First-principles data

According to HSE, the (010) surface of NaHClBr (Cm) (8.8 Å film) has an IP of 7.48 eV.

At the r²SCAN level, a zinc-for-manganese substitution (ZnMn) in full-Heusler MnCo2Ge (1-in-8 replacement) shows a ΔE_sub of 1.34 eV.

At the r²SCAN+D3(BJ) level, the (001) surface of Ti2Sn (Cmcm) (4.4 Å film) shows a γ_surf of 1.97 J m-2.

At the HSEsol level, Ti2In3 (P4/m, tetragonal) shows an electronic DOS in a window of about ±0.2 eV centered on the Fermi energy of 0.449 states/eV per atom.

According to r²SCAN, VNbO4 (P2/c, monoclinic) has a volume of 10.9 A^3/atom.

According to GGA-PBEsol, a scandium-for-gadolinium substitution (ScGd) in GdCuO2 (P63/mmc, hexagonal) (1-in-8 replacement) has a lattice parameter a of 3.543 angstrom, a c-axis lattice parameter of 11.25 angstrom, an average distance from the dopant site to its 6 nearest neighbors of 2.160 angstrom and a lattice volume change on a per-atom basis of -2.586 %.

According to BEEF-vdW, the (010) face of ordered Sc0.4In0.4Ga0.2N (Immm, orthorhombic) (6.8 Å thick film) has an IP of 4.38 eV.

At the GGA-PBEsol level, a sulfur-for-phosphorus substitution (SP) (next to 3 Pd) in La2PtPdP2 (P-6m2, hexagonal) (1-in-8 replacement) shows a ΔE_sub of -0.29 eV.

At the GGA-PBEsol level, Sr2Bi2O2Te3 (C2/m) (remark: doubtful) shows a hole conductivity effective mass (directional harmonic mean) of 0.388 mₑ.

At the LDA level, a nitrogen-for-oxygen substitution (NO) (3-fold site) in glaserite-type K1.5Na0.5MoO4 (P-3m1, trigonal) (1-in-24 replacement) (remark: doubtful: it includes the strain energy of another functional's geometry) shows a ΔE_sub of 5.18 eV.

At the r²SCAN+rVV10 level, Cu substituting for Cr in CrPt6In (P4/mmm) (1 in 4) (remark: doubtful: it includes the strain energy of another functional's geometry) shows a ΔE_sub of 0.89 eV.

According to HSEsol, the (110) face of BeTlCl3 (C2/m, monoclinic) (13.5 Å thick film) has a calculated E_gap of 5.39 eV.

At the HISS level, a zinc-for-germanium substitution (ZnGe) in Sc4Ir7Ge6 (Im-3m, cubic) (1-in-12 replacement) shows an electronic DOS in a window of about ±0.4 eV centered on the Fermi energy of 0.300 states/eV per atom.

At the GGA-PBEsol level, InGa2Al3Sb6 (R3, rhombohedral) (remark: doubtful: the gap is so narrow that the bands may be inverted) shows an electron effective mass of 0.04 mₑ.

According to GGA-PBEsol, the (110) face of Sc3RhGa2 (P4/mmm, tetragonal) (7.0 Å thick film) has an electronic DOS in a window of about ±0.2 eV centered on the Fermi energy of 0.966 states/eV per atom.

According to MACE-MPA-0 (machine-learned potential), the (11-20) surface of SrMgPd4Sn2 (R-3m) (6.8 Å film) has a γ_surf of 0.80 J m-2.

According to BEEF-vdW, an arsenic-for-ruthenium substitution (AsRu) in pyrite-type ruthenium oxide (1-in-8 replacement) has an electronic DOS in a window of about ±0.4 eV centered on the Fermi energy of 0.605 states/eV per atom.

At the r²SCAN+SOC level, a neutral native silicon interstitial (Si_i) in ordered CaPd2Ge1.5Si0.5 (P-4m2, tetragonal) (30-atom supercell) shows an electronic DOS in a window of about ±0.4 eV centered on the Fermi energy of 0.421 states/eV per atom.

According to MACE-MPA-0 (machine-learned potential), an antimony-for-silicon substitution (SbSi) in strontium metasilicate (SrSiO3) (Pna21, orthorhombic) (1-in-8 replacement) has a ΔE_sub of 6.05 eV.

According to GGA-PBEsol, a neutral palladium monovacancy (VPd) (site 2 of 4) in Mg2HfPd9 (P4/mmm, tetragonal) (48-atom cell, μ_i = μ_i(pure element)) has a formation energy of 1.49 eV.

At the HISS+SOC level, AuRhO2 (P63/mmc, hexagonal) shows a calculated E_gap of 2.25 eV.

At the LDA level, IrSnS4 (P2/m, monoclinic) (remark: doubtful: the cells may differ in a second way, such as a distortion that only some of them made, so their differences needn't come from the stated change) shows a calculated E_gap of 0.00 eV.

At the N12 level, the (010) face of ZrTi2SiO8 (Cmmm, orthorhombic) (9.7 Å thick film) shows an E_vac − E_CBM of 5.51 eV.

According to r²SCAN, the (100) surface of AgNiO2 (C2/m) (10.4 Å film) has a largest on-site spin moment of 0.828 μ_B.

According to HSE, a selenium-for-oxygen substitution (SeO) (site 3 of 3) in brownmillerite-type dicalcium aluminate (1-in-20 replacement) has a calculated largest energy gap near the Fermi level of 4.995 eV and a calculated gap between the highest occupied and lowest unoccupied levels of 4.995 eV.

At the GGA-PBEsol level, Nb3Cr3C (Fd-3m, cubic) shows an E_f of -0.23 eV/atom.

At the HSE level, Ca3Hg2As3P (Cm, monoclinic) shows a calculated E_gap of 0.00 eV.

According to PET-OMAD-S (machine-learned potential), the (010) face of Pd3Au2Al (Cmmm, orthorhombic) (6.2 Å thick film) has a γ_surf of 1.63 J m-2.

According to TPSS, AcHO2 (P21/m, monoclinic) (remark: doubtful) has a hole conductivity effective mass (directional harmonic mean) of 3.741 mₑ.

At the rMS-RPBEl level, La2NTe (P4/nmm, tetragonal) shows an electronic DOS in a window of about ±0.2 eV centered on the Fermi energy of 0.464 states/eV per atom.

According to rev-vdW-DF2, As4Te3 (C2/m, monoclinic) has a lattice parameter a of 6.964 angstrom, a b-axis length of 4.031 angstrom, a c-axis lattice parameter of 13.17 angstrom, a mass per unit volume of 6.233 g/cm³, a mean nearest-neighbour (NN) spacing of 2.804 angstrom and a mean bond length at the As site for 3-fold coordination of 2.741 angstrom.

According to HSE, cubic calcium metasilicate perovskite (Pm-3m, cubic) has a calculated largest energy gap near the Fermi level of 5.846 eV and a calculated gap between the highest occupied and lowest unoccupied levels of 5.846 eV.